Simulation summary

Task: estimate the HSE06 on r2SCAN geometries result for an O atom (bonded to 3 In and 1 Zn; 3.10 Å from the defect) at interstitial H (charge +1; as a hydroxyl; nearest metals Zn at 2.2 Å, Zn at 2.4 Å, Zn at 2.5 Å, In at 2.6 Å and In at 2.7 Å) in amorphous ternary oxide containing indium and zinc in a mole ratio of 1 to 1 (remark: such values missed their lab check; a learned potential made the glass; includes a lasting rearrangement of the glass).
Answer: oxygen-17 quadrupolar coupling C_Q 3.23 MHz

Task: estimate the B2GP-PLYP-D3(BJ)//ωB97X-D3(BJ) result for the gas-phase dissociative ionization e⁻ + CH3I → CH3 + I⁺ + 2 e⁻ (remark: this method's mean absolute error is over its lab check's limit).
Answer: thermodynamic energy threshold E_thr at 0 K 12.55 eV

Task: estimate the r2SCAN-D4/SMD//B3LYP-D4 result for NH3-assisted hydrolysis of the Si–H bond of the silicon cluster model SiH(SiH3)2-H in aqueous solution (extra explicit waters: 3, etchant: 1 M, mechanism: associative) (remark: this method missed its lab check).
Answer: ΔG‡(25 °C, largest rise from reactants or any earlier minimum) 75.7 kJ/mol and log10 k (Eyring, per bond, k in s⁻¹, 25 °C, 1 M etchant) -0.5

Task: estimate the rev-vdW-DF2 result for I substituting for one Si atom at a depth of 0.6 Å in Si-terminated C54 TiSi2(111) (a < b < c setting, I relaxes off-site) (remark: this method missed its lab check on pure metals; the clean surface is partly reconstructed).
Answer: E_f(I_Si) vs. HI(g) − 0.5 H2(g) and solid Si -0.93 eV and seg. energy (ref. like site at depth 4.4 Å, negative favors this site) -3.33 eV

Task: estimate the r²SCAN result for a Ge dangling bond (backed by two Si and one Ge) with added H near the interface of SiO2 on relaxed Si0.5Ge0.5(001) (distance from interface 1 into the Si0.5Ge0.5: 0.9 Å) (remark: one site in one model; a lower structure may be missing; the same calculation in HSE06 missed its lab check).
Answer: binding energy (positive if bound) relative to interstitial H 8.6 Å into the Si0.5Ge0.5 (Fermi level at the VBM of Si0.5Ge0.5) 2.23 eV, binding energy (positive if bound) relative to interstitial H 8.6 Å into the Si0.5Ge0.5 (Fermi level at mid-gap of Si0.5Ge0.5) 2.08 eV and binding energy (positive if bound) relative to interstitial H 8.6 Å into the Si0.5Ge0.5 (Fermi level at the CBM of Si0.5Ge0.5) 1.48 eV

Task: estimate the rev-vdW-DF2 result for O adatom on Co/Si-terminated CoSi(100).
Answer: net Bader charge of the adsorbate -1.49 e, ΔWF on adsorption, 1.17 nm² per adsorbate 0.11 eV and ω_max of the adsorbate (harmonic) 539 cm⁻¹

Q: What does rev-vdW-DF2 give for an ordered monolayer of the silanetriol C12H28O3Si (O-H* + R-Si(OH)3 → O-Si(OH)2R* + H2O, R = dodecyl) on α-cristobalite SiO2(101) slab with a single-silanol surface coverage of 4.9 per nm² (2.45 × 10¹⁴ molecules/cm², 1 per cell) (remark: the silanes aren't cross-linked)?
A: The n(gauche) for the tail bonds is 0 per cell, the average number of bonds between adsorbate and surface, Nb is 1 per molecule and the bond length between the molecule's anchoring Si atom and the substrate O is 1.69 angstrom.

Q: What does rev-vdW-DF2 give for an ordered monolayer of the thiol C11H22S (R-SH → RS* + H*, R = undec-10-enyl, H* on a surface anion) on bare m-HfO2(-111) surface (remark: this kind of calculation missed its lab check; at one density or more, protons moved, so the layer isn't quite the equation's product)?
A: The molecular surface concentration (2.29 or 4.58, whichever has the lower energy per molecule) is 2.29 molecules/nm².

Q: What does rev-vdW-DF2 give for a single cobalt solute atom on a substitutional site 2.1 Å below the (0001) surface of ruthenium (remark: this method missed its lab check on pure metals; its moment differs between functionals, so its structure may too; reference state: a lower magnetic state may have been missed)?
A: The seg. energy (ref. like site at depth 4.2 Å, negative favors this site) is 0.05 eV.

Task: estimate the harmonic transition-state theory on RPBE//rev-vdW-DF2 result for scission of surface-bound CHCHC into surface-bound C2H2 and a carbon adatom on the Ni/Si termination of NiSi(111) (remark: the surface itself rearranges; a much lower path may exist).
Answer: base-10 logarithm of the forward reaction rate constant in s⁻¹ at 200 °C -5.5, base-10 logarithm of the forward reaction rate constant in s⁻¹ at 300 °C -2.3, base-10 logarithm of the forward reaction rate constant in s⁻¹ at 400 °C 0.0 and log10(k_rev/s⁻¹) at 300 °C, per site at unit coverages -0.2

Task: estimate the r²SCAN result for Cl substituting for Al at the RuAl(110)/Ti-terminated TiN(111) coincidence interface (substituting on the most open Al site, one solute atom per 1.64 nm², matched at 13:21 surface cells, rotated by 11.3°, TiN strained by 1.7% and -1.2%) (remark: not checked against measurements; an idealized interface, with no sites tried inside the TiN).
Answer: energy change on moving the solute from a substitutional site in bulk RuAl to the segregation site -0.85 eV

Task: estimate the ωB97X-D3(BJ) result for the transition state of the gas-phase protolysis NiCp2 + HI → NiCpI + CpH (on the triplet potential energy surface).
Answer: forming H–C bond length 1.91 angstrom and Mayer bond order of the incipient H···C bond 0.11

Task: estimate the ωB97X-D3(BJ) result for gaseous SbCl3(PH3)⁻ (doublet, in loosely held pieces, anion of: trichloro(phosphine)antimony).
Answer: Hirshfeld charge on Sb 0.23 e, minimum Hirshfeld atomic charge q(Cl) -0.46 e, maximum Hirshfeld atomic charge q_max(Cl) -0.26 e, net Hirshfeld spin population at the Sb site 0.81, lowest Hirshfeld spin population on a single Cl atom 0.05 and highest Hirshfeld spin population among the chlorine atoms 0.07

Q: What does ωB97X-D3(BJ) give for gaseous ZrCl4(NCMe)⁺ (doublet, cation of: (acetonitrile)tetrachlorozirconium)?
A: The zero-point vibrational energy is 1.424 eV.

Q: What does DD-PBE0 on HSE06 geometries give for C on N's site next to a vacancy of N in Si2N2O [Cmc21] (charge -1, spin 1/2, about C1 symmetry, nucleus: Si with 1 O at 1.64 Å and 2 N at 1.72 to 1.75 Å, with the most spin)?
A: The integrated spin magnetization in the atom's Voronoi volume is 0.421 electrons.

Task: estimate the GGA-PBEsol result for random substitution of vanadium by silicon in trivanadium silicide (V3Si) [Pm-3n] (6.2 defects per 100 lattice sites, i.e. 8% of the V sublattice).
Answer: shortest Si–Si distance 2.33 angstrom, minimum Si–V nearest-neighbor distance 2.32 angstrom and shortest V–V distance 2.24 angstrom